First-principles data

[r2SCAN] Zr₈O₃N (C2/m, No. 12): mean Bader charge (Zr) = 0.90 e, mean Bader charge (O) = -1.51 e, mean Bader charge (N) = -1.95 e
[r2SCAN+rVV10] Pb₇TeBr₁₂ (R-3, No. 148): nearest neighbours (Pb–Br) = 3.01 Å, nearest neighbours (Pb–Te) = 3.21 Å
[r2SCAN] Ti₃ZnC (Cmcm, No. 63): absorption of a small sphere in water (400 to 700 nm) = 16 μm²/μm³, absorption of a small sphere in water (700 to 1350 nm) = 5.7 μm²/μm³
[r2SCAN+rVV10 shifted to the HSE06 gap] TlAg₂CdCl₈ (P2/m, No. 10): theoretical onset above band gap = 0.01 eV, onset of direct absorption at 10 per μm = 0.61 eV, direct absorption at 589 nm = 15 per μm, efficiency of an ideal solar cell 0.5 μm thick by direct absorption = 14.3 %
[HSE06] C20H22CuO4 (P-1): theoretical least direct gap = 3.05 eV
[r2SCAN+rVV10] AuRhTe₄ (C2/m, No. 12): colour CIELAB (L*) = 84, colour CIELAB (a*) = -1, colour CIELAB (b*) = 3, colour CIELAB (C*) = 3
[r2SCAN] GdO(OH) (P21/m): quadrupole coupling size (H) = 0.313 MHz, highest NQR line (H) = 0.235 MHz
[r2SCAN shifted to the HSE06 gap with spin–orbit coupling] NaCl-type NaI: refractive index at long wavelengths = 1.85, electronic permittivity = 3.42, refractive index at 589 nm = 1.90, Abbe number = 25, onset of direct absorption at 1 per μm = 4.48 eV, theoretical onset above band gap = 0.03 eV [measured: refractive index = 1.85 (298 K, Tl-activated), electronic permittivity = 2.91 (rock-salt, square of optical refractive index)]